| Compound | Space group | System | Functional | Remark | EA (HSE06) [eV] | HSE06 ionisation potential (IP) for the lowest-energy facet [eV] |
|---|---|---|---|---|---|---|
| corundum-type Mg4Nb2O9 | - | (0001)-oriented surface | HSE06, as a correction to r²SCAN | about 1.6 eV more on a face of like energy | 1.08 | 6.46 |
| anti-Ruddlesden-Popper Ca4Sb2O | I4/mmm | (001) surface | HSE06, as a correction to r²SCAN | - | 2.59 | 4.15 |